Calculated properties

B3NP2 (space group Imm2) / GLLB-SC / m_h* (harmonic average over directions): 0.294 mₑ